Calculated properties

Task: estimate the DFT-r2SCAN result for monoclinic Ta₃NbMn₄Co₈Sb₈ in #5.
Answer: V/N 17.1 Å^3/atom

Q: What does DFT-r2SCAN give for Pt5Hg4Bi4 in R-3m?
A: The V/N is 23.3 Å^3/atom.

Q: What does r2SCAN+rVV10 give for orthorhombic BiSbTe in #62?
A: The V/N is 33.1 Å^3/atom.

Q: What does DFT-r2SCAN give for orthorhombic Re₃TcC₂ in #31?
A: The V/N is 11.4 Å^3/atom.